DFT results

Boltzmann equation in the hybrid HSE06 predicts that AlN [F-43m] (temperature: 300) has an average lattice thermal conductivity at room temperature from the Boltzmann transport equation (HSE06) of 313.47 W/mK, a smallest eigenvalue of κ_lat (HSE06, phonon BTE, T = 300 K) of 313.47 W/mK, a κ_ph anisotropy ratio (max/min, 300 K, HSE06-BTE) of 1.00, a mean relative phonon linewidth at room temperature (BTE, HSE06) of 0.20 % and an off-diagonal fraction κ_OD/κ_L at room temperature from phonon Boltzmann transport at the HSE06 level of 1.00 %. Experimentally, AlN (P63mc) has a thermal conductivity of 260 W/(m K) (ceramic, >99.8% purity).